Calculated properties

GGA-PBEsol predicts that the neutral point defect Pd_Ga in Sc-Pd-Ag-Ga compound ScPd2AgGa2 (P-3m1) (36 atoms per supercell, pure elements as reference) has a ΔE_f of 0.29 eV. r2SCAN meta-GGA predicts that the neutral point defect Pd_Au in Pt-Pd-Au compound Pt3Pd4Au (C2/m) (32 atoms per supercell, pure elements as reference) has a ΔE_f of 0.05 eV. GGA-PBEsol gives the neutral point defect Zn_i in Sr-Pd-Zn compound Sr2PdZn (R3m) (28 atoms per supercell, pure elements as reference) a ΔE_f of 0.17 eV. r2SCAN meta-GGA predicts that the neutral point defect V_Br in a sheet of LuH2Br (32 atoms per supercell, pure elements as reference) has a ΔE_f of 3.85 eV. DFT-LDA predicts that the neutral point defect S_Pd in palladium tin sulfide PdSnS (P213) (24 atoms per supercell, pure elements as reference) (remark: doubtful: it includes the strain energy of another functional's geometry) has a ΔE_f of 0.69 eV. MACE-MPA-0 (machine-learned potential) gives the neutral point defect H_i in titanium bismuth nitride Ti6Bi2N (P-3m1) (27 atoms per supercell, pure elements as reference) a ΔE_f of -0.67 eV. GAM gives the neutral point defect V_N (site 1 of 2) in In7N2PAs4 (Imm2) (28 atoms per supercell, pure elements as reference) (remark: doubtful: it includes the strain energy of another functional's geometry) a ΔE_f of -0.12 eV. GGA-PBEsol gives a neutral Sr-on-Pb antisite in SrPb2Te3 (P-3m1) (24-atom cell, from the pure elements) a ΔE_f of -2.74 eV. r2SCAN+SOC predicts that the neutral point defect N_i in Sr-Ca-Zn compound SrCa3Zn8 (Cm) (36 atoms per supercell, pure elements as reference) (remark: doubtful: it includes the strain energy of another functional's geometry) has a ΔE_f of -0.30 eV. GGA-PBEsol predicts that a neutral Pt vacancy (next to 12 Pt) in IrPt7 (Fm-3m) (32-atom cell, Pt-rich) (remark: doubtful) has a ΔE_f of 0.63 eV. GGA-PBEsol gives a neutral Ru vacancy in La2RuFeSi4 (Amm2) (32-atom cell, from the pure elements) a ΔE_f of 2.00 eV. HSE06 hybrid DFT predicts that the neutral point defect Ru_Ti (site 1 of 3) in Ti-Ta-Ru compound Ti5TaRu6 (Immm) (24 atoms per supercell, pure elements as reference) (remark: doubtful: it includes the strain energy of another functional's geometry) has a ΔE_f of 3.04 eV.